[r²SCAN] Ti substituting for Al at the coincidence interface of RuAl(110) with O-terminated α-quartz SiO2(0001), substituting on the most open Al site, one solute atom per 1.26 nm², matched at 10:6 surface cells, rotated by 0°, SiO2 strained by 1.1% and -1% (remark: not checked against measurements; an idealized interface, with no sites tried inside the SiO2; the partner has distorted; may not be fully relaxed; the host has moments that may be an artifact; the interface was relaxed in a higher electronic state): solute binding energy relative to a substitutional site in bulk RuAl, negative if bound = 0.36 eV